First-principles data

## Rb3HCl2, (11-20)-oriented film, approximately 9 Å thick, {110} in cubic notation
HSE results
theoretical smallest direct gap: 3.602 eV

## C15 NbCo2, vanadium replacing cobalt, 1/16 substitution
BEEF-vdW results
substitutional energy: -0.4 eV